Formula; System; Functional; Remark; Energy cost of removal at the easiest site found, with any ligands abstracted from the surface [eV]
initially clean InP(110) after adsorption of 2.7 I atoms per nm²; removal of one surface atom as InI(g), cell area 1.47 nm²; rev-vdW-DF2//r²SCAN+rVV10; "not checked against measurements; a rebuilt layer, which a real surface needn't reach; an upper bound"; 2.15